formula, symmetry, system, functional, specific surface energy [J m-2]
Pt8PdCu2 intermetallic, "C2/m, monoclinic", "(0 0 1) slab, film thickness 11.8 Å", r²SCAN+rVV10, 2.41
Ru2Co2CuAl5 intermetallic, "P4/mmm, tetragonal", "(1 1 0) slab, film thickness 8.4 Å", DFT (PBEsol), 2.16